Simulation summary

[rev-vdW-DF2//r²SCAN+rVV10] rearranged form of amorphous Ta2O5 with OH, after adsorbing 3.1 HCl per nm², removal of one surface atom as H2O(g), 1.27 nm² cell (remark: not checked against measurements; an upper bound; one patch of a glass that a learned potential made; the starting surface has a lower form): removal energy (at the easiest site found, with any ligands taken from the surface) = 0.76 eV
[r²SCAN] amorphous In-Ga oxide (In:Ga = 1:5), O atom (bonded to 1 In and 3 Ga; to 3 Ga without the defect; 2.55 Å from the defect) at an O vacancy holding two H (charge +2; as one H on metal and a hydroxyl; the missing O was bonded to 1 In and 2 Ga; nearest metals Ga at 1.8 Å, Ga at 1.9 Å, In at 2.3 Å, Ga at 3.1 Å and Ga at 3.3 Å) (remark: such values missed their lab check; a learned potential made the glass): quadrupole coupling C_Q of ¹⁷O = 3.51 MHz, field-gradient asymmetry η = 0.83
[HSE06] rutile GeO2 in P42/mnm, Rh on Ge's site, net spin 2 μB at charge +1 and 1 μB at charge 0 (remark: such energies were too low in their lab check): vertical emission energy if radiative (electron capture at charge +1) = 2.40 eV, vertical photoionization energy (electron release from charge 0) = 3.77 eV, vertical photoionization energy (hole release from charge +1) = 1.38 eV
[RPBE at r²SCAN's lattice] zincblende GaAs, complex of a substitutional B impurity at the Ga site and a substitutional Mg impurity at the Ga site, charge -1, Cs symmetry, local vibrational mode: the 2nd highest of 6: harmonic wavenumber (64-site cell, one k-point) = 518 cm-1